Crystal & Space group & Method & Result \\
\hline
AmZnPO & R-3m & r²SCAN & phosphorus 3p occupation number per atom 4.4; centroid of the occupied P 3p PDOS (E$_{F}$ = 0) -2.96 eV; oxygen 2p occupation number per atom 4.7; centroid of the occupied O 2p PDOS (E$_{F}$ = 0) -4.19 eV \\
Pt4GaAl3 & R3 & r²SCAN & calculated E$_{g}$^SOC 0.00 eV \\